DFT results

Compound, Case, Functional, Remark, Result
"hydroxylated monoclinic HfO2(-111), with 2.3 terminal OH and 2.3 bridging OH per nm²", "band of the bend of OH bonded to two Hf (the 2nd highest in wavenumber of 4 such; one mode per cell) at the reacting site before the step O-H* + O-MoO2Cl* → (O)2MoO2* + HCl (earlier: MoO2Cl2 binds at O-H and loses Cl as HCl), 1.3 nm² cell", rev-vdW-DF2, "not checked against measurements; other bonds also changed, which the equation doesn't show", per-cell infrared absorption intensity for light polarized normal to the surface 3.2 km/mol
amorphous SiO2 with 4.1 OH/nm², "band of the Si-O stretch of OH bonded to Si (mixed with the bend of OH bonded to Si; motion of the slab's own bonds; the higher in wavenumber of 2 such; one mode per cell) at the reacting site after the step O-H* + O-SiMe2(NMe2)* → (O)2SiMe2* + HNMe2 (earlier: SiMe2(NMe2)2 binds at O-H and loses NMe2 as HNMe2), 1.5 nm² cell", PBEsol, "not checked against measurements; one small patch, and a learned potential made the glass; the product may have lower forms", per-cell infrared absorption intensity for light polarized normal to the surface 22 km/mol
H-covered Si(001)-2×1, "band of the Si-H stretch of SiH bonded to three Si (one mode per cell) at the reacting site before the step H* + H* → H2(g) (at neighbouring atoms of two dimers in one row (Si-H and Sn-H)), 2.4 nm² cell", PBEsol, "not checked against measurements; rough, from few k-points", sum of the two in-plane components of the infrared intensity per cell 22 km/mol
bare Ru(0001), "band of the C-H stretch of CH3 bonded to Ru and Si (the 3rd highest in wavenumber of 3 such; one mode per cell) at the reacting site before the step Cl* + SiMe3* → SiMe3Cl (earlier: SiMe3Cl dissociates at its bond to Cl), 1.0 nm² cell", r2SCAN+rVV10, not checked against measurements, per-cell infrared absorption intensity for light polarized normal to the surface 0.6 km/mol
Mo(110) (clean), "band of the bend of CH bonded to two C and two Mo (mixed with the C-C stretch of CH bonded to two C and two Mo; the 5th highest in wavenumber of 7 such; 2 modes per cell) at the reacting site after the step RuCp2 → Ru(C5H5)* + C5H5*, 1.1 nm² cell", rev-vdW-DF2, not checked against measurements; the product may have lower forms, per-cell infrared absorption intensity for light polarized normal to the surface 0.6 km/mol
hydroxylated α-Al2O3(0001) (15.3 bridging OH/nm²), "band of the symmetric C-H stretch of CH2 bonded to two C (one mode per cell) at the reacting site after the step Ru(chd)(CO)3 → Ru(chd)(CO)2* + CO (chd = 1,3-cyclohexadiene), 1.4 nm² cell", rev-vdW-DF2, not checked against measurements; the product may have lower forms, per-cell infrared absorption intensity for light polarized normal to the surface 43 km/mol
clean h-La2O3(0001) surface, "band of the Hf-Cl stretch of Cl bonded to Hf and La (one mode per cell) at the reacting site after the step HfCl4 → HfCl3* + Cl*, 1.2 nm² cell", r2SCAN+rVV10, "not checked against measurements; other bonds also changed, which the equation doesn't show; the product may have lower forms", per-cell infrared absorption intensity for light polarized normal to the surface 0.5 km/mol
clean monoclinic ZrO2(-111) surface, "band of the Zr-O stretch of O bonded to Mo and Zr (mixed with the Mo-O stretch of O bonded to Mo and three Zr; Mo-Cl stretch of Cl bonded to Mo; one mode per cell) at the reacting site after the step MoO2Cl2 → MoO2Cl* + Cl*, 1.3 nm² cell", PBEsol, "not checked against measurements; the product may have lower forms; rough, from few k-points", sum of the two in-plane components of the infrared intensity per cell 21 km/mol
clean Ge(001)-2×1, "band of the scissor of SiH2 bonded to Ge and Si (mixed with the antisymmetric deformation of SiH3 bonded to Si; one mode per cell) at the reacting site after the step Si2H6(g) → Si2H5* + H* (at neighbouring atoms of two dimers in one row (bare Ge and bare Ge)), 2.6 nm² cell", r2SCAN+rVV10, not checked against measurements; the product may have lower forms, per-cell infrared absorption intensity for light polarized normal to the surface 3.3 km/mol
Ir(111) (clean), "band of the antisymmetric C-H stretch of CH3 bonded to C (one mode per cell) at the reacting site after the step Pt(MeCp)Me3 → Pt(MeCp)Me2* + Me*, 1.0 nm² cell", rev-vdW-DF2, "not checked against measurements; other bonds also changed, which the equation doesn't show; the product may have lower forms", per-cell infrared absorption intensity for light polarized normal to the surface 8.2 km/mol
clean Si0.5Ge0.5(001)-2×1 slab, "band of the symmetric C-H stretch of CH3 bonded to Si (one mode per cell) at the reacting site after the step SiH3CH3(g) → SiH2CH3* + H* (at the two atoms of one dimer (bare Si and bare Si)), 2.5 nm² cell", PBEsol, not checked against measurements; the product may have lower forms, per-cell infrared absorption intensity for light polarized normal to the surface 0.0 km/mol
Co(0001) (clean), "band of the Co-Mo stretch of Mo bonded to two Cl, four Co and O (mixed with the motion of the slab's own bonds; symmetric Co-O stretch of O bonded to two Co and Mo; one mode per cell) at the reacting site after the step MoO2Cl2 → MoOCl2* + O*, 0.8 nm² cell", PBEsol, "not checked against measurements; the product may have lower forms; less sure, as it couples to atoms that were held", per-cell infrared absorption intensity for light polarized normal to the surface 0.3 km/mol